Computed values

1. Fe₈Ti₃O₁₈ (No. 12): r2SCAN+U gain of a spin spiral over the lowest collinear order 6.5 meV per magnetic atom, twist of the spin spiral 281 ° per nm, period of the spin spiral 13 Å, angle from collinear of the spiral's nearest spins that turn 85 °
2. CoGaGe2 (R-3m): DFT (r2SCAN) density 7.07 g/cm³, energy above competing phases 67 meV/atom, cohesive energy 3.87 eV/atom, states at Fermi level 0.27 per eV per atom
3. BaSrY2S5 (Pnnm): DFT (r2SCAN) density 3.93 g/cm³, energy above competing phases 28 meV/atom, cohesive energy 5.44 eV/atom
4. AgScS₂ (No. 109): DFT (r2SCAN) volume 19.7 Å³/atom
5. Al₂Hf₃N₅ (No. 139): DFT (r2SCAN) density 10.32 g/cm³, energy above competing phases 305 meV/atom, cohesive energy 6.52 eV/atom, states at Fermi level 0.14 per eV per atom
6. Zr₄As₄F₇ (No. 12), without spin polarization: r2SCAN+rVV10 volume 15.7 Å³/atom
7. NdCuO3 (Imma): r2SCAN+U energy of formation -2.22 eV/atom
8. Ti₄NbAl (No. 156): DFT (r2SCAN) bulk modulus 122 GPa
9. Sc2SnTe5 (Cm): r2SCAN+rVV10 density 5.70 g/cm³, energy above competing phases 31 meV/atom, cohesive energy 4.00 eV/atom, states at Fermi level 0.28 per eV per atom
10. tetradymite-type Sb₂Te₂Se (0001) surface: r2SCAN+D4 ionization energy 4.97 eV
11. LiFeSe₂ (No. 1): r2SCAN+rVV10 energy of formation -0.74 eV/atom
12. BiNiO₂F (No. 9): r2SCAN+rVV10 energy of formation -1.60 eV/atom
13. 2H-Ge₀.₅Si₀.₅: DFT (r2SCAN) volume 21.3 Å³/atom
14. Cu2CoScO5 (Pna21): r2SCAN+U density 5.30 g/cm³, energy above competing phases 131 meV/atom
15. Mn₃Co₂Al₃ (No. 123): DFT (r2SCAN) density 6.06 g/cm³, cohesive energy 4.08 eV/atom, states at Fermi level 0.334 per eV per atom
16. BaAu₂SnS₄ (No. 50): DFT (r2SCAN) volume 27.4 Å³/atom
17. CoBeB (No. 9): DFT (r2SCAN) energy of formation -0.28 eV/atom
18. BiInTe₂ (No. 166): r2SCAN+rVV10 volume 32.8 Å³/atom
19. Al2NbVTe6 (P3m1): r2SCAN+rVV10 (remark: the magnetic order is undecided) net moment 0.25 μB/atom
20. MgSbTe (No. 6): r2SCAN+rVV10 net moment 0.00 μB/atom
21. ReTc₃ (2 1 1) surface (No. 223): DFT-PBEsol work function 4.73 eV
22. MnAlSn (Cmcm): DFT (r2SCAN) largest atomic moment 3.41 μB, magnetisation 0.00 T, size of the spin polarisation at Fermi level 0.00 %, lead of parallel spins over the best other order -81 meV per magnetic atom
23. TiCO₃ (No. 147): r2SCAN+U+rVV10 density 3.06 g/cm³, energy above competing phases 73 meV/atom, states at Fermi level 0.03 per eV per atom
24. B₅O₃N₃ (0 1 0) surface (No. 59): DFT (r2SCAN) surface energy 0.06 J/m2
25. CuFeInO₄ (No. 11): r2SCAN+U net moment 0.00 μB/atom
26. La₄CuO₇ (No. 12): hybrid DFT (HSE06) computed least direct gap 3.36 eV, density 6.69 g/cm³, energy above competing phases 9 meV/atom
27. cubic K₂SiF₆ (No. 225): DFT (r2SCAN) density 2.82 g/cm³, energy above competing phases -73 meV/atom, cohesive energy 4.71 eV/atom; vs experiment: density = 2.665 g/cm³ (hieratite, synthetic)
28. Pt₃CuSnGe₃ (No. 6): r2SCAN+rVV10 shear modulus 41.7 GPa, Young's modulus 114 GPa
29. BiGaO₃ (No. 38): DFT (r2SCAN) energy of formation -1.65 eV/atom
30. Mn₂Ir₃Al₃ (No. 123): DFT (r2SCAN) volume 13.8 Å³/atom
31. ZrFeBi (No. 216), j: 0.41, double counting: fixed, bands: pbesol, kelvin: 600: PBEsol+DMFT at 600 K with J = 0.41 eV and a fixed double counting magnetic ions' share of the states at the poorer edge of the gap by DMFT, taken as 0 if there is no gap or a wide band sets it 0.00 %
32. Zr₂GeO₂ (No. 2): DFT (r2SCAN) net moment 0.00 μB/atom